RbKCaSnO4 in P2/m, -3% biaxial strain in the (001) plane; r²SCAN; energy relative to the unstrained cell 19.33 meV/atom; mean in-plane stress, positive in tension -7.076 GPa
GaMg2N4P in Pmn2_1, biaxial ε∥ = +0.8%, (001) plane; r²SCAN; energy relative to the unstrained cell 1.573 meV/atom; mean in-plane stress, positive in tension 2.831 GPa
Cd3HgSTe3 in P3m1, -1% uniaxial strain parallel to [11-20]; SOGGA11; energy relative to the unstrained cell 0.539 meV/atom; uniaxial stress, positive in tension -0.359 GPa
L12 GeMn3, +1.2% uniaxial strain parallel to [001]; HSE (remark: doubtful); energy relative to the unstrained cell 0.591 meV/atom; uniaxial stress, positive in tension 0.964 GPa